First-principles data

Task: estimate the LDA result for tetragonal HfVSi (100) [#129] (d_slab = 7.2 Å) (remark: doubtful: it includes the strain energy of another functional's geometry).
Answer: γ_surf 2.92 J m-2

Task: estimate the PW91 result for a neutral vacant As site (next to 4 Ga) in trigonal ordered In0.25Ga0.75As0.5Sb0.5 [#156] (biaxially strained by +1.6% in the (0001) plane, cell of 32 atoms) (remark: doubtful).
Answer: net spin magnetisation per cell 0.316 μ_B and largest on-site spin moment 0.023 μ_B

Task: estimate the PET-OMat-S+D3(BJ) (machine-learned potential) result for CsPbBrCl2 perovskite [#123].
Answer: formation energy from the elements -1.70 eV per atom

Q: What does PBE+D3(BJ) give for a sheet of MnBiSbTe4 [R3m] (2 layers)?
A: The valence band maximum below the vacuum level is 4.36 eV.